DFT results

- orthorhombic TiCdO₃ (Pnma): LDA (remark: doubtful: it includes the strain energy of another functional's geometry) energy relative to the Pna21 structure 0.12 meV/atom